We ran DFT-r2SCAN on Ag$_{2}$AuInSc$_{4}$ in R$\bar{3}$m and found that its states at Fermi level with spin-orbit coupling is 0.68 per eV per atom.